[harmonic transition-state theory on RPBE//rev-vdW-DF2] the reaction CH2CHCH2* → CH2CHCH* + H* on Rh(211): log10 of the forward rate constant in s⁻¹ at 200 °C = 4.6, log10 of the forward rate constant in s⁻¹ at 300 °C = 5.9, log10 of the forward rate constant in s⁻¹ at 400 °C = 6.9, log10 of the backward rate constant in site⁻¹ s⁻¹ at 300 °C and unit coverages = 10.3
[harmonic transition-state theory on RPBE//rev-vdW-DF2] bond scission NH₃(a) → NH₂(a) + H(a) on Mo(110) with an ethylbenzene adlayer of 1.7 molecules/nm², 1.75 nm² cell, PhEt: ethylbenzene (remark: the search may have missed a lower arrangement of the layer): log10 of the forward rate constant in s⁻¹ at 200 °C = 5.8, log10 of the forward rate constant in s⁻¹ at 300 °C = 6.9, log10 of the forward rate constant in s⁻¹ at 400 °C = 7.7, log10 of the backward rate constant in site⁻¹ s⁻¹ at 300 °C and unit coverages = 0.4